Simulation summary

According to SevenNet-0 (machine-learned potential), a neutral fluorine vacancy defect (Vac_F) (next to 6 Cs) in Cs3RbF4 (space group Pm-3m) (32-atom simulation cell, with respect to the elemental phases) has a formation energy of 3.60 eV.
According to DFT-PBE, the (110) surface of zinc-blende aluminum arsenide (t_film = 8.1 Å) has an ionization energy of 5.36 eV. Experiment gives AlAs (F-43m) an ionisation energy of 6 eV.
At the DFT-PBE level, Sr2TiVO6 (space group P4/mmm) (remark: doubtful: the smearing may have much effect on the result) shows a net magnetic moment of 0.09 μB/atom.
At the HSE06@PBE level, Ga2Al3P5 (space group Cm) shows a calculated band gap of 2.28 eV.
At the DFT-PBEsol level, the (110) surface of alpha-iron (t_film = 3.9 Å) shows a surface energy of 2.86 J/m2. Measurements on Fe (Im-3m) find a mean surface energy of 1.95 J/m².
According to DFT-PBEsol, a (001) slab of titanium monosilicide (approx. thickness 10 Å, Pt instead of the outermost Si) has a net magnetic moment of 0.00 μB/atom.
At the r2SCAN+D3(BJ) level, a sheet of H4CdZnO4 (space group P2/m) (2 layers) shows a cleavage energy of 0.62 J/m2.
At the DFT-PBE level, the (10-10) surface of Ti3CN2 (space group P-3m1) (t_film = 10.5 Å) shows a work function of 3.85 eV.
According to DFT-PBEsol, the (100) surface of GeTiO4 (space group Cmmm) (t_film = 12.8 Å) has an ionization energy of 7.61 eV.
According to RPBE, the (001) surface of TiNiSi2 (space group Pmmn) (4.8 Å film) has a surface energy of 1.02 J/m2.
At the DFT-PBE level, the (100) surface of Sc3In2N5 (space group C2/m) (t_film = 18.7 Å) shows a mean distance to the nearest neighbour of 2.214 Å, a distance between the film's outermost nuclei of 17.49 Å and a shortest distance between two atoms of 2.007 Å.
According to rSCAN, Co substituting for Fe in Heusler TiFe2Sn (space group Fm-3m) (25% Co) has a density of states within about 0.4 eV of the Fermi level of 0.794 states/eV per atom, a net spin moment of the cell of 4.519 μB and a largest spin moment on one atom of 2.063 μB.